Calculated properties

adsorbate-free Co(0001), surface Co atom (bonded to 9 Co, and to Ru of the adsorbate; 0.1 Å below the adsorbate-free surface's top heavy atom) beside the adsorbed product of the step Ru(dmbd)(CO)3 → Ru(dmbd)(CO)2* + CO* (dmbd = 2,3-dimethylbutadiene), coverage 1.19 × 10¹⁴ cm⁻²
functional: RPBE ΔSCF on r2SCAN+rVV10 geometries
remark: its lab check passed, but had no case like this; the product may have lower forms; about the mean of a spin-split line
core-level Co 2p3/2 binding-energy shift (relative to the substrate's own line): -0.04 eV

hexagonal Ni2CaSi [P63/mmc, no. 194], at the r2SCAN equilibrium geometry
functional: r2SCAN meta-GGA
ballistic conductance per area (across the (0001) plane): 0.329 ×10¹⁵ S/m²
ballistic conductance per area (across the (10-10) plane): 0.913 ×10¹⁵ S/m²
ballistic conductance per area (across the (11-20) plane): 0.901 ×10¹⁵ S/m²
ballistic conductance per area (across the (10-11) plane): 0.870 ×10¹⁵ S/m²